| Formula | Space group | Theory | Frequency of the lowest Γ-point optical mode (negative values denote imaginary frequencies) [cm-1] |
|---|---|---|---|
| AgTi₂ZrN | P4/mmm | DFT-r2SCAN | 119.8 |